wurtzite gallium(III) nitride (space group P63mc), iridium at an interstitial site, charge +2, spin 1/2, about Cs symmetry, nucleus: Ga with 4 N at 1.95 to 1.97 Å, 3.64 Å from the atom with the most spin / hybrid DFT (HSE06) (remark: this charge is never the stable one; the isotropic part lacks core polarization) / principal ⁶⁹Ga hyperfine value (smallest in size) 7.01 MHz / principal ⁶⁹Ga hyperfine value (middle in size) 7.09 MHz / principal ⁶⁹Ga hyperfine value (largest in size) 8.37 MHz
beta-gallia, osmium atom occupying a gallium lattice site, charge +1, spin 1, on the Ga site with 6 O at a mean 2.00 Å, about Cs symmetry, nucleus: Ga with 6 O at 1.92 to 2.09 Å, 3.11 Å from the atom with the most spin, mean of 2 alike / hybrid DFT (HSE06) (remark: the isotropic part lacks core polarization) / principal ⁶⁹Ga hyperfine value (smallest in size) -12.6 MHz / principal ⁶⁹Ga hyperfine value (middle in size) -13.8 MHz / principal ⁶⁹Ga hyperfine value (largest in size) -14.1 MHz